diamond (C), substitutional nickel atom (Ni_C), charge -2, spin 1, about C3v symmetry, nucleus: C with 3 C at 1.48 Å and 1 Ni at 1.77 Å, 1.77 Å from the atom with the most spin by hybrid DFT (HSE06) => ¹³C hyperfine tensor eigenvalue with the smallest absolute value -4.26 MHz, intermediate-magnitude principal value of the ¹³C hyperfine tensor -7.14 MHz, A(¹³C) principal value (largest in magnitude) -7.14 MHz, core contribution to A_iso(¹³C) 0.26 MHz